In$_6$AlP$_5$Sb$_2$ (P1, No. 1), Ge substitutional on Sb ($\mathrm{Ge_{Sb}}$) (site 1 of 2), 1 in 4 by DFT (r2SCAN) (remark: doubtful) => net spin moment of the cell 0.333 μB, largest spin moment on one atom 0.085 μB
B-Ta2O5 (C2/c), In substituting for Ta, 1 in 8 by DFT (r2SCAN) => net spin moment of the cell 2 μB, largest spin moment on one atom 0.754 μB
ε-VPO$_5$ (Cc, No. 9), Si substitutional on P ($\mathrm{Si_{P}}$), 1 in 4 by DFT (r2SCAN) => net spin moment of the cell 0.999 μB, largest spin moment on one atom 0.115 μB
Ca$_2$ZnN$_2$ (I4/mmm, No. 139), Cu substitutional on Zn ($\mathrm{Cu_{Zn}}$), 1 in 5 by mBJ (remark: doubtful) => net spin moment of the cell 0.000 μB, largest spin moment on one atom 0.000 μB
MgCu$_2$O$_4$ (Imma, No. 74), N substitutional on O ($\mathrm{N_{O}}$) (next to 2 Cu and 2 Mg), 6.25% N by hybrid DFT (HSE06) (remark: doubtful) => net spin moment of the cell 9.111 μB
Cd7ZnS8 (Amm2), P substituting for S (site 1 of 6), 1 in 16 by OFR2 (remark: doubtful) => net spin moment of the cell 0.333 μB, largest spin moment on one atom 0.083 μB
IrRhCoAl$_3$ (Pmm2, No. 25), neutral Ir vacancy defect ($\mathrm{Vac_{Ir}}$) (next to 8 Al, 2 Co and 4 Ir), 48-atom cell by N12 (remark: doubtful) => net spin moment of the cell 0.002 μB
InAlS$_3$ (C2/m, No. 12), neutral interstitial Al ($\mathrm{Al_{i}}$), 30-atom cell by rVV10 (remark: doubtful: the moment doesn't fit the electron count, so bands are partly filled on this k-mesh) => net spin moment of the cell 0.893 μB, largest spin moment on one atom 0.089 μB
InSb$_2$O$_4$Br (P4/mmm, No. 123), Se substitutional on Br ($\mathrm{Se_{Br}}$), 1 in 4 by DFT (r2SCAN) (remark: doubtful: the moment doesn't fit the electron count, so bands are partly filled on this k-mesh) => net spin moment of the cell 0.850 μB, largest spin moment on one atom 0.459 μB
hcp Ag, Fe substitutional ($\mathrm{Fe_{Ag}}$), 1 in 36 by hybrid DFT (HSE06) (remark: doubtful) => net spin moment of the cell 3.712 μB
Cr$_2$S$_3$Se (P3m1, No. 156), neutral Se vacancy defect ($\mathrm{Vac_{Se}}$), 24-atom cell by vdW-DF-C09 (remark: doubtful) => net spin moment of the cell 3.997 μB, largest spin moment on one atom 1.489 μB
InAl2N2P (Cm), neutral P vacancy (next to 4 Al), 36-atom cell by DFT (r2SCAN) => net spin moment of the cell 1 μB, largest spin moment on one atom 0.104 μB